Within rev-vdW-DF2, lone Cs atom on a substrate-free pristine 1H-NbS2 single layer (remark: the same calculation in r2SCAN+rVV10 missed its lab check) is found to have a binding energy at the most stable site, relative to the free atom (positive = bound) of 3.77 eV, a ΔETS for atom permeation, referenced to the gas-phase atom of 10.03 eV, a formation energy at the most stable site, referenced to bulk Cs of -3.05 eV and an energy at the through-sheet saddle point with respect to bulk cesium of 10.74 eV.

Within RPBE on r2SCAN+rVV10 geometries, single Sn atom on free-standing graphene with a six-atom vacancy (one ring removed) whose 6 edge atoms are each terminated by one F (remark: the same calculation in r2SCAN+rVV10 missed its lab check; a lower state that displaces an atom of the sheet isn't counted) is found to have a binding energy at the most stable site, relative to the free atom (positive = bound) of -0.05 eV and a relative energy of the deepest site (zero: adatom on pristine sheet) of 0.02 eV.

Within RPBE on r2SCAN+rVV10 geometries, one Mo atom on free-standing monolayer 1H-WS2 with two neighbouring empty S columns (remark: the same calculation in r2SCAN+rVV10 missed its lab check) is found to have a binding energy at the most stable site, relative to the free atom (positive = bound) of 3.66 eV, a ΔETS for atom permeation, referenced to the gas-phase atom of -1.22 eV, a relative energy of the deepest site (zero: adatom on pristine sheet) of -3.35 eV and an energy at the top of the pass-through path measured from the adatom state on the pristine monolayer of -0.91 eV.

Within r2SCAN+rVV10, single Pt atom on free-standing graphene with a six-atom vacancy (one ring removed) whose 6 edge atoms are each terminated by one F (remark: this method missed its lab check; a lower state that displaces an atom of the sheet isn't counted) is found to have a binding energy at the most stable site, relative to the free atom (positive = bound) of 2.25 eV, a formation energy at the most stable site, referenced to bulk Pt of 3.86 eV and a relative energy of the deepest site (zero: adatom on pristine sheet) of -0.51 eV.

Within RPBE on r2SCAN+rVV10 geometries, one Ta atom on a free-standing octahedral (1T) PtS2 monolayer missing one S atom from the upper face and a nearest S atom from the lower face (remark: the same calculation in r2SCAN+rVV10 missed its lab check; the empty opening is metastable; a lower state that displaces an atom of the sheet isn't counted) is found to have a binding energy at the most stable site, relative to the free atom (positive = bound) of 7.64 eV.

Within RPBE on r2SCAN+rVV10 geometries, one Ni atom on free-standing monolayer 1H-MoTe2 with one Mo vacancy (remark: the same calculation in r2SCAN+rVV10 missed its lab check) is found to have a binding energy at the most stable site, relative to the free atom (positive = bound) of 5.63 eV and a ΔETS for atom permeation, referenced to the gas-phase atom of -5.49 eV.

one Co atom on free-standing graphene with a divacancy whose 4 rim atoms are replaced by N was studied in rev-vdW-DF2 on r2SCAN+rVV10 geometries (remark: the same calculation in r2SCAN+rVV10 missed its lab check), where its binding energy at the most stable site, relative to the free atom (positive = bound) equals 7.78 eV and its relative energy of the deepest site (zero: adatom on pristine sheet) equals -7.00 eV.

a single Co atom on unsupported pristine monolayer hexagonal BN at 2% equibiaxial tensile strain was studied in rev-vdW-DF2 on r2SCAN+rVV10 geometries (remark: the same calculation in r2SCAN+rVV10 missed its lab check), where its binding energy at the most stable site, relative to the free atom (positive = bound) equals 0.63 eV and its ΔETS for atom permeation, referenced to the gas-phase atom equals 3.92 eV.